1. ordered MgHf0.5Zr0.5N2 (space group P2/m, #10), +1% biaxial strain in the (001) plane: r2SCAN directionally averaged hole effective mass (harmonic mean) 0.488 m_e, energy relative to the unstrained structure 3.257 meV/atom, mean biaxial stress (tension positive) 4.518 GPa
2. PbGe9 (space group I-4m2, #119): SCAN average DOS within approximately ±0.2 eV of the Fermi level 0.066 states/eV per atom
3. PtPdNi3 (space group Imm2, #44): PBEsol volume per atom 12.3 Å3/atom
4. ordered PdSi2.5Ge0.5P2 (space group P1, #1), -1.5% uniaxial strain along [010]: HSE06 theoretical energy gap 0.42 eV
5. Al4BP5 (space group I-4m2, #119): mTASK directionally averaged hole effective mass (harmonic mean) 0.410 m_e
6. cubic NaTaO3: HISS theoretical E_g^dir 5.363 eV [measured: NaTaO3 (perovskite, Pnma): band gap = 4.0 eV (powder, solid-state synthesis at 850 °C)]
7. Li2CdSiS2Se2 (space group Fmm2, #42): BEEF-vdW onset of the high-absorption region (α ≥ 10/μm) 2.978 eV, reflectivity at 589 nm 20.18 %, index of refraction at 589 nm 2.631, extinction coefficient at 589 nm 0.011, index of refraction at 193 nm 2.381, extinction coefficient at 193 nm 1.324
8. Zn5Al2 (space group C2/c, #15): r2SCAN ΔH_f 0.07 eV atom⁻¹
9. MgHfCo2 (space group Fm-3m): WC volume per atom 13.9 Å3/atom
10. Ti3Pd5 (space group P4/mmm, #123), at 20 GPa: rev-vdW-DF2 volume per atom 14.0 Å3/atom
11. MgTaPt2 (space group Fm-3m): r2SCAN average DOS within approximately ±0.2 eV of the Fermi level 0.648 states/eV per atom, average Fermi velocity 5.194 10⁵ m/s
12. CuCAsS (space group R3m, #160): MS2 ΔH_f 0.84 eV atom⁻¹